DFT results

SiHCl3* dissociation to SiHCl2* + Cl* on the Ni/Si termination of NiSi(111), Cp-precovered at 1.9 nm⁻², 1.54 nm² surface supercell by rev-vdW-DF2 (remark: this method missed its lab check on clean surfaces' barriers; the surface itself rearranges; the layer rearranges into a higher form than its reference, and a lower one may exist; a lower path, on which other bonds change too, may exist; the clean surface was searched harder than the layer; the saddle is mainly another motion than the bond's breaking; the clean surface's cell may differ in width) → transition-state destabilisation relative to the clean surface, both energies referenced to the gas (positive = less stable) 0.24 eV
a-In-Ga-O (cation ratio In:Ga = 1:1), O atom (bonded to 1 In and 2 Ga; 3.71 Å from the defect) at an O vacancy holding one H (charge +1; as H on metal; the missing O was bonded to 1 In and 2 Ga; nearest metals Ga at 1.9 Å, In at 2.2 Å, Ga at 2.4 Å, Ga at 2.9 Å and Ga at 3.5 Å) by DFT (r2SCAN) (remark: not checked against measurements; a learned potential made the glass; without the cell's charged background, about 0.2 eV higher per unit of positive charge; with the core hole its sign may differ) → initial-state ΔBE(O 1s) vs. the O mean in the defect-free film 0.26 eV, defect-induced initial-state shift in the O 1s binding energy of the same atom 0.02 eV
gas-phase reaction In(CH3)F2 + HF → InF3 + CH4 by ωB97X-D3(BJ) → S(products) − S(reactants) at 298 K and 1 bar -19.0 J/(mol K), ZPE correction to ΔH_rxn 3.7 kJ/mol
the reaction AlH(CH3)2* → Al(CH3)2* + H* on Al-terminated γ-TiAl(110) precovered with 17.5 F per nm², 1.37 nm² cell by harmonic transition-state theory on optB88-vdW//rev-vdW-DF2 (remark: the same calculation in rev-vdW-DF2 missed its lab check on clean surfaces' barriers; the surface itself rearranges; an adsorbed state may be short-lived; it may split as it lands; the layer has a lower arrangement that the search missed; the barrier may be too high, as the path starts above the reactants' lowest state; the layer rearranges into a higher form than its reference, and a lower one may exist; the search may have missed a lower arrangement of the layer; may include a further rebuilding of the surface) → log10 of the forward rate constant in s⁻¹ at 200 °C 1.3, log10 of the forward rate constant in s⁻¹ at 300 °C 3.3, log10 of the forward rate constant in s⁻¹ at 400 °C 4.7
pristine Ru(0001), W atom (in Cl4W; bonded to 4 Cl, and to 3 Ru of the surface) of reacted WCl6 (split into Cl4W (on Ru) and 2 × Cl (on Ru)), 0.99 nm⁻² coverage by PBEsol ΔSCF on r2SCAN+rVV10 geometries (remark: not checked against measurements; other products may be lower; less sure for a transition metal in a compound) → shift in W 4f7/2 core ionisation energy (binding energy plus adsorbate-free surface work function) relative to tungsten attached to 6 Cl in WCl6 gas -5.29 eV
InAlP2 (P-4m2) with Si on 6.25% of the P sites (1.4×10²¹ cm⁻³), ordered alloy, periodic array of neutral dopants, at the undoped r2SCAN lattice by DFT (r2SCAN) (remark: not checked against measurements) → mean normal strain (εxx + εyy + εzz)/3 on freeing the cell 0.236 %, stress-free strain along c 0.660 %, strain normal to the c axis if the cell were allowed to relax 0.024 %, Δa/a per unit doping concentration 1.73 Å^3, computed band gap change due to dopant-induced lattice strain alone -0.010 eV
hexagonal TiB2 in P6/mmm, interstitial N (N_i) diffusion, N in 2-fold B coordination at the rate-determining saddle point for three-dimensional diffusion by DFT (r2SCAN) → lower N vibrational frequency ħω normal to the jump path in a rigid host lattice 81 meV, higher vibrational energy ħω of N perpendicular to the migration path (host atoms fixed) 119 meV
monoclinic HfO2 in P21/c, (S_O–Sr_Hf) defect complex, O site (3 × Hf, 2.04–2.14 Å), q = -2 by DFT (r2SCAN) (remark: such values missed their lab check, which had only other elements; the frozen core may make Hf's shifts 10 to 20% too large) → Hf 4f binding energy shift relative to defect-free bulk in the initial-state approximation (single atom 2.7 Å from the defect centre) -0.50 eV, Hf 4f binding energy shift relative to defect-free bulk in the initial-state approximation (single atom 2.8 Å from the defect centre) -0.48 eV, Hf 4f binding energy shift relative to defect-free bulk in the initial-state approximation (single atom 4.0 Å from the defect centre) -0.31 eV
amorphous indium gallium zinc oxide with an atomic ratio of In:Ga:Zn = 2:3:1, O atom (neighbours In at 2.08 Å (which has 5 O), Ga at 2.11 Å (5 O), In at 2.14 Å (5 O), Zn at 2.14 Å (4 O); 2.79 Å from the defect) at an O vacancy (charge +2; the missing O was bonded to 1 In, 1 Ga and 1 Zn; nearest metals Zn at 2.3 Å, In at 2.4 Å, Ga at 2.6 Å, In at 3.0 Å and In at 3.2 Å), smeared by 1 eV, energy axis anchored to the peak position measured for ZnO by r2SCAN with half a core hole (remark: such values missed their lab check; a learned potential made the glass; includes a lasting rearrangement of the glass) → O K-edge absorption onset at a cross section of 0.25 Mb 531.06 eV, intensity-weighted mean energy of the O K-edge absorption (528–548 eV) 538.48 eV, 1st peak energy in O K-XANES (of 2 peaks) 532.9 eV, O K-edge absorption peak energy (2nd of 2 peaks) 539.4 eV
product complex of the gas-phase ligand exchange Mo(N(CH3)2)4 + Al(CH3)3 → Mo(N(CH3)2)3(CH3) + Al(N(CH3)2)(CH3)2, multiplicity = 1 by PW6B95-D3(BJ)//ωB97X-D3(BJ) (ωB97X-V for some structures) (remark: not checked against measurements; spin-contaminated) → relative enthalpy ΔH at 298 K (isolated reactants taken as zero) -102.7 kJ/mol
beta-Si3N4, (Ge_Si–P_Si) defect complex, spin-polarized, total moment 1 μB at charge state 0 and 0 μB at charge state -1, not the lowest-energy structure but a metastable one at charge state 0 by DFT (r2SCAN) (remark: one charge is never the lowest (negative U); it has rearranged away from the named sites; one vibration describes it poorly; such values missed their lab check) → Huang–Rhys factor in charge state 0, starting from the geometry of charge state -1 25, energy of the effective phonon mode at charge 0, 1D configuration coordinate for the 0/-1 transition 64 meV, Huang–Rhys factor in charge state -1, starting from the geometry of charge state 0 64, energy of the effective phonon mode at charge -1, 1D configuration coordinate for the 0/-1 transition 44 meV, emission bandwidth at 0 K for hole capture by a center of charge -1 0.43 eV
selenium-substituted monoclinic HfO2, space group P21/c, with Se on 3.12% of anion sites, σ = 0, Hf32O62Se2 supercell by DFT-LDA → direction-averaged clamped-strain static permittivity 19.1, smallest principal value of εr^S (static) 15.6, intermediate principal static dielectric constant at constant strain 19.5, highest principal static relative permittivity at constant strain 22.2
cuprite (Cu2O), (Na_Cu–Na_Cu) defect complex, defect charge of 0 by DFT (r2SCAN) (remark: such values missed their lab check, which had only other elements) → mean initial-state Cu 2p binding energy shift of 2 atoms at 2.9 Å from the defect centre, relative to the pristine crystal -0.03 eV, Cu 2p binding energy shift relative to defect-free bulk in the initial-state approximation (single atom 3.0 Å from the defect centre) -0.09 eV, Cu 2p binding energy shift relative to defect-free bulk in the initial-state approximation (single atom 3.5 Å from the defect centre) 0.00 eV, Cu 2p binding energy shift relative to defect-free bulk in the initial-state approximation (single atom 3.6 Å from the defect centre) 0.01 eV, Cu 2p binding energy shift relative to defect-free bulk in the initial-state approximation (single atom 3.7 Å from the defect centre) -0.01 eV, Cu 2p binding energy shift relative to defect-free bulk in the initial-state approximation (single atom 3.8 Å from the defect centre) -0.02 eV
GaN(10-10) passivated with a single OH on every outermost Ga and a single H on every outermost N, etch step *NH + HI(g) → I (on 1 Ga) + *NH-H (HI splitting its H-I bond), 0.99 nm² supercell by r2SCAN+rVV10 (remark: charges from the smooth valence density) → total Bader charge of the atoms that came from the gas (after the step, with any gaseous product gone) -0.07 e
isolated Ti atom adsorbed on the clean α-Al2O3(0001) surface by transition-state theory on PBEsol with r2SCAN+rVV10's prefactor (remark: the same calculation in r2SCAN+rVV10 missed its lab check on barriers) → k_hop per path along the easiest direction (T = 25 °C) 1.2e-05 s⁻¹, k_hop per path along the easiest direction (T = 100 °C) 0.043 s⁻¹, k_hop per path along the easiest direction (T = 250 °C) 510 s⁻¹, k_hop per path along the easiest direction (T = 400 °C) 92000 s⁻¹
MgO, (Ti_Mg–V_Mg) defect complex, most stable geometry for each charge state by DFT (r2SCAN) (remark: the supercell may bias an open shell's anisotropy; not checked against measurements) → algebraically smallest eigenvalue of Pij, the elastic dipole tensor, in the -1 charge state with EF at the valence-band edge (positive if the crystal expands) 2.0 eV, second-largest principal value of the elastic dipole tensor Pij at q = -1 with the Fermi level at the valence band edge (positive sign for expansion) 2.6 eV, largest principal value of the elastic dipole tensor in charge state -1 with the Fermi level at the VBM (positive for lattice expansion) 4.5 eV